Al1 Mg1 Ni2 (P4/mmm, #123) / AM05 / cell volume per atom 12.7 Å³ per atom
Mn1 Rh1 (Pm-3m, #221), +2.4% equibiaxial strain in (110), other strain components zero / DFT-r2SCAN / electronic DOS in a window of about ±0.2 eV centered on the Fermi energy 0.954 states/eV per atom / average band velocity magnitude at EF 3.763 10⁵ m/s / spin polarization ratio near the Fermi energy 57.75 % / largest on-site spin moment 3.878 μ_B / E_strain 19.72 meV/atom / mean in-plane stress σ∥ (positive = tensile) 8.361 GPa [lab value: unstrained Mn1 Rh1 (tetragonal CuAu (L1_0) type, P4/mmm): ordered moment 2.3 μB (for Mn, 77 K, neutron diffraction)]
Cl1 H4 Na5 (Immm, #71) / SevenNet-0 (machine-learned potential) / formation energy per atom -0.49 eV atom⁻¹
KGaSn (P63/mmc) / BEEF-vdW (remark: doubtful: the smearing may have much effect on the result) / GH 14.18 GPa / VRH Young's modulus 34.73 GPa / c11 63.85 GPa
Bi1 Br6 K1 Na2 (R3, #146) / DFT-HSE06 / calculated smallest valence-to-conduction band gap at the same k-point 4.583 eV
Fe2CoPtNi2 (P4mm), -2.4% biaxial strain in the (110) plane / DFT-r2SCAN (remark: without LO-TO splitting) / maximum zone-center phonon frequency (no LO-TO splitting) 289 cm⁻¹
Ir2 Pt1 (I4/mmm, #139) / DFT (LDA) / electronic DOS in a window of about ±0.2 eV centered on the Fermi energy 1.172 states/eV per atom / average band velocity magnitude at EF 5.077 10⁵ m/s
N5 Nb2 Ta1 Ti2 (P3m1, #156) / SevenNet-l3i5 (machine-learned potential) / lowest optical-branch frequency at the BZ center (negative for an imaginary mode) 68.57 cm⁻¹
ordered In0.5Ga0.5As (P4/nmm, #129) / DFT (LDA) (remark: doubtful) / electronic DOS in a window of about ±0.4 eV centered on the Fermi energy 0.363 states/eV per atom
Cu2 In1 Pt1 (P4/mmm, #123) / TASK / electronic DOS in a window of about ±0.2 eV centered on the Fermi energy 0.331 states/eV per atom / average band velocity magnitude at EF 8.227 10⁵ m/s
ordered FrZn0.5Cd0.5I3 (P-3m1, #164) / PET-MAD-S 1.6 (machine-learned potential) / compression modulus 13 GPa
ordered AlP0.5Sb0.5 (Pmc21, #26), ε_biax = +1% in the (001) plane / DFT-r2SCAN / lowest optical-branch frequency at the BZ center (negative for an imaginary mode) 59.18 cm⁻¹ / average κL at 300 K 30.49 W/(m·K) / Tr(κL)/3 at 300 K with zero isotopic mass variance 31.00 W/(m·K)